Calculated properties

[r2SCAN] amorphous In-Ga-Zn oxide (In:Ga:Zn = 2:1:3), O atom (bonded to 2 In, 1 Ga and 1 Zn at 1.92 to 2.33 Å), defect-free, quenched sample 7 (remark: such values missed their lab check; a learned potential made the glass): electric quadrupole coupling constant C_Q of the O-17 nucleus = 3.17 MHz, η (EFG) = 0.77
[harmonic transition-state theory on RPBE//rev-vdW-DF2] surface step Ir(chd)* + O* → Ir* + cyclo[CH(O)CHCH2CH2CHCH]* on the Ir(100) surface, chd: 1,3-cyclohexadiene (remark: the saddle is only one stage's, and another may be higher; DFT didn't follow the whole path): log10(k_f/s⁻¹) at 200 °C, per site at unit coverages = -15.0, log10(k_f/s⁻¹) at 300 °C, per site at unit coverages = -10.3, log10(k_f/s⁻¹) at 400 °C, per site at unit coverages = -7.0, lg(k_rev/s⁻¹) at 300 °C, site-normalised, unit coverages = 0.7
[r²SCAN+rVV10] Si(001)-(2×1):H at an in-plane strain of −1.5%, neutral S atom on Si's site, surface cell area 2.29 nm² (remark: the dopant has lost some of that site's bonds): mean S–host bond length with S one atomic layer below the topmost layer = 2.29 Å
[PBEsol ΔSCF on r²SCAN geometries] Ge (germanium), Ag on a lattice site (Ag_Ge), at the measured lattice, charge +1, atom: Ge with 4 Ge at 2.45 to 2.48 Å, 4.0 Å from the defect (remark: such values missed their lab check; the ground state's spin is unsure; one k-point can split like atoms by about 0.3 eV; less sure, as charge may have moved towards the hole): Ge 2p XPS chemical shift relative to the defect-free host = 0.07 eV
[HISS] H-decorated V_O near the interface between the (100) face of orthorhombic Hf0.5Zr0.5O2 and amorphous SiO2, located 1.8 Å inside the orthorhombic Hf0.5Zr0.5O2 layer from interface 2 (remark: one site in one model; not checked against measurements): energy required to remove the H atom to a free neutral atom at fixed defect charge +1 = 3.72 eV, energy required to remove the H atom to a free neutral atom at fixed defect charge 0 = 2.87 eV, energy required to remove the H atom to a free neutral atom at fixed defect charge -1 = 3.00 eV, binding energy (positive if bound) relative to a free H atom (Fermi level at the CBM of orthorhombic Hf0.5Zr0.5O2) = 2.28 eV
[r2SCAN] In-Ga-O in the amorphous phase (In:Ga at. ratio 1:5), O atom (bonded to 2 In and 1 Ga; 3.70 Å from the defect) at interstitial H (charge +1; as a hydroxyl; nearest metals Ga at 2.4 Å, Ga at 2.5 Å, Ga at 2.9 Å, In at 3.0 Å and Ga at 3.1 Å) (remark: such values missed their lab check; a learned potential made the glass; includes a lasting rearrangement of the glass): electric quadrupole coupling constant C_Q of the O-17 nucleus = 5.00 MHz, η (EFG) = 0.73
[HSE06 on r²SCAN geometries] extra iridium atom in a borosilicate glass with four B to 15 Si atoms, E_F − E_VBM = E_g/2 (remark: not checked against measurements; the glass is a bond-switching model): stable charge state q = 0.00 e
[r²SCAN+rVV10] a free-standing (010) film of 6 cation layers cut from polar orthorhombic (Pca21) Hf0.5Zr0.5O2, polar axis c, Hf and Zr in alternate planes, 2×1 cell, bare, doped with 1 Ti for Hf per 53 Å² cell, dopants in the second cation layer (remark: not checked against measurements; the k-mesh can miss a band edge): ionisation energy at the face closer to the dopants = 7.90 eV, IP (far surface) = 8.08 eV, electron affinity of the surface near the dopants = 4.50 eV, electron affinity of the far surface = 4.68 eV, calculated band gap (counting any surface states) = 3.40 eV
[HSE06] bixbyite yttria, Y-site Si (Si_Y), 6-coordinate Y site, mean Y–O bond length 2.28 Å, spin-only moments 0 μB (charge -1) and 1 μB (charge -2), charge -1 in a higher-lying local minimum (remark: it has rearranged away from the named sites; the host also self-traps holes; such values missed their lab check): free-to-bound emission linewidth at 0 K (hole capture in charge state -2) = 0.50 eV
[HSE06] 4H-silicon carbide (space group P63mc), Mg-B pair (Mg_Si–B_Si), both on k sites of Si, spin moment 2 μB in charge state +1 and 3 μB in charge state 0 (remark: the spin is unsure; a lower electronic state was found; such values missed their lab check): lattice relaxation energy in charge state +1, starting from the relaxed structure of charge state 0 = 0.54 eV, HR factor, q = +1, starting at the q = 0 geometry = 13, effective vibrational energy ħΩ of the charge +1 state along the +1/0 configuration coordinate = 36 meV, lattice relaxation energy in charge state 0, starting from the relaxed structure of charge state +1 = 2.12 eV, HR factor, q = 0, starting at the q = +1 geometry = 36, effective vibrational energy ħΩ of the charge 0 state along the +1/0 configuration coordinate = 57 meV
[ωB97M-V//ωB97X-D3(BJ)] Cr(CO)4⁻ formation through loss of neutral H2O in DEA to gaseous Cr(CO)4(OH2) (remark: not checked against measurements): 0 K thermochemical threshold energy = -0.53 eV
[optB86b-vdW] a 5-layer stack of H-MoTe2 in AbA BcB AbA BcB CaC stacking, sites lettered from the bottom, anions in capitals (remark: not checked against measurements): atom-averaged electrostatic potential of layer 2 minus that of layer 1 (counting from the bottom) = -42.6 mV, atom-averaged electrostatic potential of layer 3 minus that of layer 2 (counting from the bottom) = 49.8 mV, atom-averaged electrostatic potential of layer 4 minus that of layer 3 (counting from the bottom) = -54.2 mV, atom-averaged electrostatic potential of layer 5 minus that of layer 4 (counting from the bottom) = -63.7 mV
[PBEsol ΔSCF on r²SCAN+rVV10 geometries] bare Al(111) surface, F atom (in F4Mo; bonded to Mo) of reacted MoF6 (split into F4Mo (on Al) and 2 × F (on Al)), adsorption density 0.91 nm⁻² (remark: not checked against measurements; other products may be lower): BE(F 1s) + Φ(adsorbate-free surface) − BE(F 1s, F bonded to Mo in MoF6 gas) = -5.15 eV
[RPBE//r²SCAN+rVV10] otherwise bare GaN(10-10) surface with one Al in the nearest same-type top site not bonded to the site, reaction NH3(g) + CH3* → NH2* + CH4(g) (exchange with a surface group; the molecule's H atom bonds to the surface group's C atom, and the rest of the molecule stays on the surface) at a surface Ga atom, neighbouring N site occupied by H, cell area 1.32 nm² (remark: not checked against measurements): E_ads before reaction (negative = bound) = -1.36 eV, reaction energy after desorption of the gaseous product, relative to the separated reactants = -0.76 eV, ΔE_rxn from the separated reactants to the adsorbed products, prior to desorption = -0.17 eV
[ωB97M-V/SMD//B3LYP-D4] aqueous Si-Ge scission with NH2O⁻ as the etching species (Si(GeH3)3-GeH3 cluster for SiGe), 3 additional explicit water molecules, 1 M etchant, associative mechanism (remark: this method missed its lab check; ωB97M-V's barriers for Ge and SiGe are far above those from measured etch rates): gas-phase electronic contribution to ΔG‡ at 25 °C = -39.3 kJ mol⁻¹, solvation part of ΔG_act (continuum model, T = 25 °C) = 67.8 kJ mol⁻¹, ZPE correction to the activation free energy at 25 °C = -10.2 kJ mol⁻¹, thermal enthalpy component of the free energy barrier at 25 °C = 2.1 kJ mol⁻¹, contribution of the entropy of activation to ΔG‡ at 25 °C (−TΔS‡) = 50.4 kJ mol⁻¹
[RPBE] diffusion of the pair of substitutional Ti and a vacancy on Al sites along the coincidence interface of Al3Sc(111) with Ta-terminated WC-type TaN(0001), lattices matched 1:4 by surface cells, in-plane rotation 0°, TaN lattice strained to fit by -1.6% and -1.6% (remark: the same calculation in r2SCAN missed its lab check; an idealized interface; not relaxed in its magnetic state): migration activation energy E_a,m parallel to [10-1] = 1.49 eV, migration activation energy E_a,m parallel to [-12-1] = 1.49 eV, lowest-direction migration energy relative to bulk = 0.47 eV, migration barrier in the easiest direction minus the bulk's, plus the segregation energy = 0.70 eV
[r2SCAN] Be on Cu's site in amorphous Cu50Ta50, mean over sites (remark: this method missed its lab check; a learned potential made the glass; only 2 sites gave a value; sites were chosen for an easy hop of the host's atom): activation energy of the vacancy hop relative to that of Cu itself (difference in barriers minus vacancy binding) = 0.01 eV
[PBEsol ΔSCF on HSE06 geometries] SiO2 (nitrided) on SiC (4H polytype, polar planes), N atom (bonded to 1 H at 1.03 Å and 3 Si at 1.86 to 1.96 Å; bonded to the added H; 1.2 Å into the amorphous SiO2 from the interface at the Si face (0001) of 4H-SiC) at interstitial H (charge +1; 1.4 Å into the amorphous SiO2 from the interface at the Si face (0001) of 4H-SiC) in a stack (remark: atoms' shifts narrowly missed their lab check; one small model of the interface): N 1s XPS peak position in binding energy (4H-SiC VBM at zero, calibrated to one measured peak) = 399.35 eV
[RPBE on rescaled r²SCAN geometries] trigonal Al3Pd2 (space group P-3m1), isolated 0.52 nm thick (0001) slab, [11-20] transport at 300 K, 5 atomic layers, two Al-terminated surfaces with an as-cut outer Al–Pd interlayer distance of 1.02 Å (remark: not checked against measurements): width-normalized ballistic conductance at ΔE_F = -0.2 eV = 5.79 G₀/nm, width-normalized ballistic conductance at ΔE_F = -0.1 eV = 5.38 G₀/nm, width-normalized ballistic conductance at ΔE_F = +0.1 eV = 4.09 G₀/nm, width-normalized ballistic conductance at ΔE_F = +0.2 eV = 4.56 G₀/nm
[r2SCAN] a-InGaZnO4 obtained at a quenching rate of 3 K ps⁻¹, Ga atom (bonded to 4 O; 3.98 Å from the defect) at interstitial H (charge -1; as a hydroxyl; nearest metals Zn at 2.5 Å, In at 2.6 Å, In at 2.7 Å, In at 2.7 Å and In at 2.7 Å) (remark: such values missed their lab check; a learned potential made the glass; metals trap two of the electrons, and in HSE06 such forms are almost never as stable as charge +1; includes a lasting rearrangement of the glass): ⁷¹Ga quadrupolar coupling constant C_Q = 8.8 MHz, η (EFG) = 0.65
[r²SCAN+rVV10//rev-vdW-DF2] the reaction C2* → 2 C* on Al/Ru-terminated RuAl(110) (remark: the same calculation in rev-vdW-DF2 missed its lab check; the slab's lower magnetic state isn't used): forward activation barrier from the adsorbed reactant = 1.13 eV
[ωB97M-V/SMD//B3LYP-D4 with no outer waters] aqueous [TeOF(OH)2]⁻ ion, singlet, see-saw structure: intrinsic atomic orbital (IAO) charge of the Te atom = 2.04 e, q_IAO(F ligand) = -0.76 e, mean IAO fragment charge per hydroxido ligand = -0.56 e, q_IAO(O_oxo) = -1.16 e, most positive IAO partial charge among the hydrogen atoms = 0.397 e
[RPBE on r²SCAN geometries] VN (space group P-6m2), Ni migration by the vacancy mechanism, on V's site, paired with a vacancy of V, rich limits set by the pure elements or spontaneous vacancies, ignoring other compounds (remark: the same calculation in r2SCAN missed its lab check; diffusion in real samples may be far faster): diffusion activation energy at the equilibrium vacancy concentration under V-rich conditions = 5.79 eV, diffusion activation energy at the equilibrium vacancy concentration under N-rich conditions = 3.85 eV
[transition-state theory on r²SCAN+rVV10] fluorine-covered rutile TiO2(110) slab with 5.2 atop and 5.2 bridge-site F atoms per nm², etch step *TiF + HCl(g) → *TiF-Cl + H (on 1 O) (HCl splitting its H-Cl bond), surface unit cell of 1.15 nm² (remark: not checked against measurements; sensitive to the slab's thickness; the surface is metastable, as it has a lower form): lg(r/s⁻¹) per free surface site at 25 °C, starting from the gas at a pressure of 1 Torr = -19.8, lg(r/s⁻¹) per free surface site at 250 °C, starting from the gas at a pressure of 1 Torr = -10.3, lg(r/s⁻¹) per free surface site at 600 °C, starting from the gas at a pressure of 1 Torr = -5.2, log10 k_ads→TS (s⁻¹) at 25 °C, adsorbed state as reactant = -14.0, log10 k_ads→TS (s⁻¹) at 250 °C, adsorbed state as reactant = -3.4